Calculated properties

* chlorine substituting for oxygen in amorphous InGaZnO4 with a low density of 5.53 g/cm³, threefold O site in the pristine host, with Ga at 1.86 Å, Zn at 1.96 Å and In at 2.11 Å: HSE06 (relaxed in HSE06) (remark: a learned potential made the glass; not checked against measurements; one site in one model) O vacancy filling energy relative to ½Cl2 (q = 0 empty, q = +1 filled, EF at the CBM, negative if exothermic) -2.28 eV, O vacancy filling energy relative to ½Cl2 (q = +2 empty, q = +1 filled, EF at the CBM, negative if exothermic) -2.52 eV